PET-OMat-S (machine-learned potential) predicts that Zr3Ge3N8 (R-3m) has a formation energy of -0.60 eV per atom.